We ran DFT (r2SCAN) on a neutral Mg vacancy (next to 12 Cu and 4 Mg) in Mg3CdCu8 [P-4m2] (24-atom cell) and found that its mean outward shift of the defect site's first shell of neighbours is -0.021 Å and its largest shift of a host atom is 0.227 Å.